| Crystal | Symmetry | System | Theory | ΔE vs. P-3c1 order [meV atom⁻¹] |
|---|---|---|---|---|
| Mg4Nb2O9 (magnesium niobium oxide) | P321 | P321 ordering, 8% unlike pairs | r²SCAN | 134.4 |